Computed values

r2SCAN predicts that the iron silicide Fe13Si2 (space group P-1, triclinic) has a volume of 12 Å³/atom. r²SCAN+rVV10 gives the potassium silver titanium sulfide K2Ag2TiS4 (space group C222, orthorhombic) a volume of 25 Å³/atom. r2SCAN gives Sc4NS (space group C2/m, monoclinic) a reflectance (450 nm) of 38 %, a reflectance (550 nm) of 43 %, a reflectance (633 nm) of 50 % and a reflectance (650 nm) of 50 %. r2SCAN gives Cu3MnTe2S2 (space group Cmm2) a plasma frequency of 2.06 eV, a rms Fermi velocity of 3.19 ×10⁵ m/s, a resistivity times mean free path of 40.0 ×10⁻¹⁶ Ω m², a lowest plasma frequency of 1.56 eV, a highest plasma frequency of 2.77 eV and a resistivity times mean free path along best axis of 24.0 ×10⁻¹⁶ Ω m².